Computed values

formula & symmetry & system & method & softest optical mode frequency at q = 0 (negative if unstable) [cm^-1] \\
\hline
Zr2Hf3N4 & C2/m, No. 12 & - & MACE-MPA-0 (machine-learned potential) & 97.11 \\
AlFe2Ti & P4/mmm, No. 123 & ε_biax = -0.75% in the (100) plane & vdW-DF2 & 181.6 \\